crystal, symmetry, theory, E_f [eV per atom], observed
Na3Bi, Fm-3m, DFT (PBEsol), -0.38, Na3Bi (P63/mmc): formation enthalpy = -191 kJ/mol
monoclinic GaAlIn2N4, Pm, SevenNet-0 (machine-learned potential), -0.38, -